Computed values

adsorbate-free Mo(110), surface Mo atom (bonded to 10 Mo, and to N of the adsorbate; 0.1 Å above the adsorbate-free surface's top heavy atom) beside the adsorbed product of the step NMe2* → MeN=CH2* + H* (earlier: NMe2 is adsorbed alone), surface coverage 0.89 nm⁻²; r2SCAN on r2SCAN+rVV10 geometries (remark: the product may have lower forms); Bader effective charge of molybdenum in the ground state: 0.25 e; Bader charge on Mo in the core-hole state, including the charge of the hole: -0.19 e